Simulation summary

formula & case & functional & remark & result \\
\hline
amorphous GaZnO_x (Ga/Zn = 1/2) & O atom (bonded to 1 Ga and 2 Zn; 2.94 Å from the defect) at an O vacancy holding two H (charge +2; as one H on metal and a hydroxyl; the missing O was bonded to 1 Ga and 3 Zn; nearest metals Ga at 1.7 Å, Zn at 2.3 Å, Zn at 2.8 Å, Zn at 3.0 Å and Zn at 3.4 Å) & LAK on r2SCAN geometries & such values missed their lab check; a learned potential made the glass & quadrupole coupling C_Q of ¹⁷O 4.35 MHz \\
amorphous In-Ga-Zn-O (In:Ga:Zn = 3:1:2) & O atom (bonded to 3 In and 1 Zn; 3.17 Å from the defect) at an O vacancy holding one H (charge +1; as H on metal; the missing O was bonded to 1 In and 2 Zn; nearest metals Zn at 1.9 Å, Zn at 2.0 Å, In at 2.1 Å, In at 3.3 Å and Ga at 3.4 Å) & HSE06 on r2SCAN geometries & such values missed their lab check; a learned potential made the glass & quadrupole coupling C_Q of ¹⁷O 2.53 MHz \\
amorphous InGaO_x (In/Ga = 2/1) & O atom (bonded to 1 In and 2 Ga; 3.23 Å from the defect) at interstitial H (charge -1; as a hydroxyl; nearest metals In at 2.6 Å, In at 2.6 Å, In at 2.6 Å, Ga at 2.8 Å and In at 2.9 Å) & HSE06 on r2SCAN geometries & such values missed their lab check; a learned potential made the glass; it may ionize in a larger cell; metals trap two of the electrons, and in HSE06 such forms are almost never as stable as charge +1 & quadrupole coupling C_Q of ¹⁷O 5.13 MHz \\
Ga$_2$O$_3$ in the amorphous state & O atom (bonded to 3 Ga; 3.65 Å from the defect) at interstitial H (charge -1; as a hydroxyl; nearest metals Ga at 2.5 Å, Ga at 2.5 Å, Ga at 2.7 Å, Ga at 2.9 Å and Ga at 3.1 Å) & HSE06 on r2SCAN geometries & such values missed their lab check; a learned potential made the glass; metals trap two of the electrons & quadrupole coupling C_Q of ¹⁷O 6.52 MHz \\
amorphous Ga-Zn oxide (Ga:Zn = 2:1) & O atom (bonded to 2 Ga and 1 Zn; 3.43 Å from the defect) at an O vacancy (charge +2; the missing O was bonded to 2 Ga and 1 Zn; nearest metals Ga at 1.8 Å, Zn at 2.3 Å, Ga at 2.4 Å, Ga at 3.1 Å and Ga at 3.1 Å) & r2SCAN & such values missed their lab check; a learned potential made the glass & quadrupole coupling C_Q of ¹⁷O 5.05 MHz; field-gradient asymmetry η 0.48 \\
amorphous In-Ga-Zn oxide (In:Ga:Zn = 1:2:1) & O atom (bonded to 1 In, 1 Ga and 2 Zn; 3.38 Å from the defect) at an O vacancy holding one H (charge -1; as H on metal; the missing O was bonded to 1 In, 1 Ga and 1 Zn; nearest metals Ga at 1.6 Å, Zn at 1.7 Å, In at 2.5 Å, Zn at 3.2 Å and Ga at 3.2 Å) & HSE06 on r2SCAN geometries & such values missed their lab check; a learned potential made the glass; metals trap two of the electrons, and in HSE06 such forms are almost never as stable as charge +1 & quadrupole coupling C_Q of ¹⁷O 2.65 MHz \\
amorphous InZnO_x (In/Zn = 5/1) & O atom (bonded to 3 In; 2.57 Å from the defect) at an O vacancy holding one H (charge -1; as H on metal; the missing O was bonded to 3 In; nearest metals In at 1.7 Å, In at 2.0 Å, In at 2.3 Å, In at 2.9 Å and Zn at 3.4 Å) & LAK on r2SCAN geometries & such values missed their lab check; a learned potential made the glass; the structure isn't a minimum in HSE06; it may ionize in a larger cell; metals trap two of the electrons, and in HSE06 such forms are almost never as stable as charge +1 & quadrupole coupling C_Q of ¹⁷O 5.66 MHz \\
In$_2$O$_3$ in the amorphous state & O atom (bonded to 4 In at 2.10 to 2.23 Å), defect-free, quenched sample 7 & r2SCAN with semicore states & such values missed their lab check; a learned potential made the glass & quadrupole coupling C_Q of ¹⁷O 4.49 MHz \\
amorphous In-Ga-Zn-O (In:Ga:Zn = 5:1:6) & O atom (bonded to 2 In and 1 Zn; 3.00 Å from the defect) at interstitial H (charge -1; as a hydroxyl; nearest metals Zn at 2.6 Å, In at 2.7 Å, Ga at 2.8 Å, Zn at 2.8 Å and In at 2.8 Å) & HSE06 on r2SCAN geometries & such values missed their lab check; a learned potential made the glass; it may ionize in a larger cell; metals trap two of the electrons, and in HSE06 such forms are almost never as stable as charge +1 & quadrupole coupling C_Q of ¹⁷O 3.21 MHz \\
amorphous InGaO_x (In/Ga = 1/1) & O atom (bonded to 1 In and 2 Ga at 1.87 to 2.25 Å), defect-free, quenched sample 6 & LAK on r2SCAN geometries & such values missed their lab check; a learned potential made the glass; the sign means little, as η is near 1 & quadrupole coupling C_Q of ¹⁷O 3.23 MHz \\
amorphous In-Ga-Zn-O (In:Ga:Zn = 3:2:1) & O atom (bonded to 3 In and 1 Zn; 3.88 Å from the defect) at an O vacancy (charge +2; the missing O was bonded to 1 In, 2 Ga and 1 Zn; nearest metals Zn at 2.4 Å, Ga at 2.5 Å, In at 2.8 Å, Ga at 2.9 Å and Ga at 3.5 Å) & r2SCAN & such values missed their lab check; a learned potential made the glass & quadrupole coupling C_Q of ¹⁷O -2.38 MHz; field-gradient asymmetry η 0.34 \\
amorphous InZnO_x (In/Zn = 1/5) & O atom (bonded to 4 Zn; 2.23 Å from the defect) at an O vacancy holding one H (charge +1; as H on metal; the missing O was bonded to 4 Zn; nearest metals Zn at 1.9 Å, Zn at 2.0 Å, Zn at 2.1 Å, Zn at 3.1 Å and Zn at 3.1 Å) & LAK on r2SCAN geometries & such values missed their lab check; a learned potential made the glass & quadrupole coupling C_Q of ¹⁷O -1.88 MHz \\
amorphous In-Ga-Zn-O (In:Ga:Zn = 4:1:1) & O atom (bonded to 3 In and 1 Zn at 1.99 to 2.17 Å), defect-free, quenched sample 5 & LAK on r2SCAN geometries & such values missed their lab check; a learned potential made the glass & quadrupole coupling C_Q of ¹⁷O -1.30 MHz \\
amorphous In-Ga-Zn oxide (In:Ga:Zn = 1:3:2) & O atom (bonded to 2 Ga and 1 Zn; 2.94 Å from the defect) at an O vacancy (charge +2; the missing O was bonded to 1 In and 2 Ga; nearest metals Ga at 2.4 Å, In at 2.5 Å, Ga at 2.5 Å, Zn at 2.9 Å and Zn at 3.3 Å) & LAK on r2SCAN geometries & such values missed their lab check; a learned potential made the glass & quadrupole coupling C_Q of ¹⁷O 6.13 MHz \\
amorphous In-Ga-Zn-O (In:Ga:Zn = 10:1:1) & O atom (bonded to 3 In; 3.52 Å from the defect) at an O vacancy with one H 3.1 Å away (charge -1; as H on metal; the missing O was bonded to 4 In; the metals nearest to the vacant site are In at 1.7 Å, In at 1.9 Å, In at 2.2 Å, In at 3.1 Å and In at 3.7 Å) & LAK on r2SCAN geometries & such values missed their lab check; a learned potential made the glass; it may ionize in a larger cell; metals trap two of the electrons, and in HSE06 such forms are almost never as stable as charge +1 & quadrupole coupling C_Q of ¹⁷O 4.10 MHz \\
amorphous GaZnO_x (Ga/Zn = 1/1) & O atom (bonded to 2 Ga and 1 Zn; 3.30 Å from the defect) at an O vacancy with one H 2.4 Å away (charge -1; as H on metal; the missing O was bonded to 1 Ga and 2 Zn; the metals nearest to the vacant site are Ga at 1.4 Å, Zn at 1.6 Å, Zn at 1.7 Å, Ga at 3.3 Å and Ga at 3.4 Å) & LAK on r2SCAN geometries & such values missed their lab check; a learned potential made the glass; metals trap two of the electrons; the sign means little, as η is near 1 & quadrupole coupling C_Q of ¹⁷O 3.68 MHz \\
amorphous In-Ga-Zn-O (In:Ga:Zn = 1:4:1) & O atom (bonded to 1 In and 2 Ga at 1.81 to 2.20 Å), defect-free, quenched sample 4 & r2SCAN with semicore states & such values missed their lab check; a learned potential made the glass; the sign means little, as η is near 1 & quadrupole coupling C_Q of ¹⁷O -4.81 MHz \\
amorphous InGaO_x (In/Ga = 3/1) & O atom (bonded to 4 In; 3.75 Å from the defect) at an O vacancy (charge +2; the missing O was bonded to 4 In; nearest metals In at 2.2 Å, In at 2.4 Å, In at 2.7 Å, In at 2.7 Å and In at 3.3 Å) & r2SCAN & such values missed their lab check; a learned potential made the glass; includes a lasting rearrangement of the glass & quadrupole coupling C_Q of ¹⁷O -2.62 MHz; field-gradient asymmetry η 0.34 \\
amorphous In-Ga-Zn-O (In:Ga:Zn = 2:3:1) & O atom (bonded to 1 In, 2 Ga and 1 Zn; 2.51 Å from the defect) at an O vacancy (charge +2; the missing O was bonded to 2 In, 1 Ga and 1 Zn; nearest metals In at 2.3 Å, Zn at 2.3 Å, In at 2.9 Å, Ga at 2.9 Å and Ga at 3.4 Å) & LAK on r2SCAN geometries & such values missed their lab check; a learned potential made the glass & quadrupole coupling C_Q of ¹⁷O 2.00 MHz \\
amorphous GaZnO_x (Ga/Zn = 5/1) & O atom (neighbours Ga at 1.85 Å (which has 4 O), Ga at 1.94 Å (4 O), Ga at 2.05 Å (5 O); H at 2.25 Å; 2.25 Å from the defect) at interstitial H (charge -1; as H on metal; nearest metals Zn at 1.6 Å, Ga at 1.8 Å, Ga at 2.7 Å, Ga at 2.8 Å and Ga at 2.8 Å) & LAK on r2SCAN geometries & such values missed their lab check; a learned potential made the glass; usually not the lowest form at this charge & quadrupole coupling C_Q of ¹⁷O 5.86 MHz; field-gradient asymmetry η 0.21 \\
amorphous In-Ga-Zn-O (In:Ga:Zn = 1:3:6) & O atom (bonded to 3 Zn; 3.14 Å from the defect) at an O vacancy (charge +2; the missing O was bonded to 1 Ga and 3 Zn; nearest metals Zn at 2.0 Å, Zn at 2.5 Å, Zn at 2.8 Å, Zn at 2.8 Å and Ga at 3.0 Å) & LAK on r2SCAN geometries & such values missed their lab check; a learned potential made the glass; includes a lasting rearrangement of the glass & quadrupole coupling C_Q of ¹⁷O 4.96 MHz \\
amorphous GaZnO_x (Ga/Zn = 1/5) & O atom (bonded to 4 Zn at 1.92 to 2.00 Å) (the higher in coupling of 2 such), defect-free, quenched sample 7 & LAK on r2SCAN geometries & such values missed their lab check; a learned potential made the glass & quadrupole coupling C_Q of ¹⁷O 3.93 MHz \\
amorphous InZnO_x (In/Zn = 1/2) & O atom (bonded to 2 In and 2 Zn; 3.90 Å from the defect) at interstitial H (charge -1; as a hydroxyl; nearest metals Zn at 2.3 Å, Zn at 2.5 Å, In at 2.6 Å, In at 2.6 Å and In at 2.8 Å) & r2SCAN & such values missed their lab check; a learned potential made the glass; it may ionize in a larger cell; metals trap two of the electrons, and in HSE06 such forms are almost never as stable as charge +1; includes a lasting rearrangement of the glass & quadrupole coupling C_Q of ¹⁷O 2.62 MHz; field-gradient asymmetry η 0.49 \\
InGaZnO$_4$ in the amorphous state & O atom (bonded to 2 In and 1 Ga; 3.43 Å from the defect) at an O vacancy with one H 4.1 Å away (charge -1; as H on metal; the missing O was bonded to 2 Ga and 1 Zn; the metals nearest to the vacant site are In at 2.0 Å, In at 2.1 Å, In at 2.4 Å, Ga at 2.8 Å and Ga at 3.5 Å) & LAK on r2SCAN geometries & such values missed their lab check; a learned potential made the glass; it may ionize in a larger cell; metals trap two of the electrons, and in HSE06 such forms are almost never as stable as charge +1 & quadrupole coupling C_Q of ¹⁷O 5.12 MHz \\